Calculated properties

compound  system  method  remark  potential energy (relative to the slab at rest and the projectile far away) [eV]
fluorinated monoclinic HfO2(-111), with 18.3 F per nm²  one impact of a neutral 25 eV Ar atom, incident at 55° from the normal, on a line that passes 1.61 Å from F 1.2 Å above the top and 1.79 Å from F 0.3 Å above the top, slab at 0 K, at the moment of the greatest force on the projectile  PBEsol on r2SCAN geometries  not checked against measurements; one trajectory, not a mean  8.83
clean (100) surface of silicon with buckled dimers in a p(2×2) arrangement  one impact of a neutral 75 eV Ar atom, incidence along the surface normal, lateral distance 1.79 Å to an Si at the top and 0.84 Å to an Si 1.4 Å below the top, slab temperature 0 K, at peak projectile force  r2SCAN meta-GGA  not checked against measurements; one trajectory, not a mean  21.35